Simulation summary

[r2SCAN] BaAg2SiO3Se in Cmm2, +2% biaxial strain in the (100) plane (remark: doubtful): hole effective mass (harmonic mean over directions) = 1.250 mₑ
[r2SCAN] Gd3S2F4 in I4/mmm, #139, +3% strain along the [001] axis, no transverse cell relaxation: theoretical E_gap = 0.00 eV